Computed values

Crystal & Symmetry & Functional & Result \\
\hline
La10In3As3 & P-62m & DFT (r2SCAN) & net moment 0.03 μB/atom \\
Sc6RuCu & I4/mmm & DFT (r2SCAN) & quadrupole coupling size (Cu) 2.42 MHz; highest NQR line (Cu) 1.21 MHz \\